reaction Ru(CH3)Cp(CO)* → Ru(CH3)(Cp)* + CO* on Ru(0001) / rev-vdW-DF2 / Ru-C bond length in the transition state (breaking bond) 2.64 Å / magnitude of the imaginary vibrational wavenumber at the saddle point, slab kept rigid 63 cm-1 / transition-state net Bader charge of the adsorbate -0.24 e / zero-point vibrational energy correction to the forward reaction barrier -0.02 eV